{"formula": "Cu1 Fe4 S4", "sg": "Pmm2, orthorhombic", "xc": "r²SCAN+rVV10", "volume [Å³ per atom]": 17.0}
{"formula": "Hf7 N4 O8", "sg": "P1, triclinic", "xc": "r²SCAN+rVV10", "volume [Å³ per atom]": 11.8}